According to r2SCAN, an O atom (bonded to 2 Ga and 1 Zn; 3.58 Å from the defect) at interstitial H (charge -1; as H on metal; nearest metals In at 1.7 Å, Ga at 1.9 Å, Ga at 2.9 Å, In at 3.4 Å and In at 3.5 Å) in amorphous InGaZnO4 (remark: such values missed their lab check; a learned potential made the glass; usually not the lowest form at this charge) has a quadrupole coupling C_Q of ¹⁷O of 5.75 MHz and a field-gradient asymmetry η of 0.66.